formula  case  theory  r_Ta–C (breaking bond) [Å]  MBO(Ta–C) for the breaking bond  r_H–O (breaking bond) [Å]  MBO(H–O) for the breaking bond  forming Ta–O bond length [Å]  Ta–O Mayer bond order (forming bond)
transition state of the gas-phase protolysis TaH3Cp2 + HCOOH → TaH3(HCOO)Cp + CpH  singlet-state reaction  ωB97X-D3(BJ)  2.63  0.75  1.30  0.32  2.10  0.54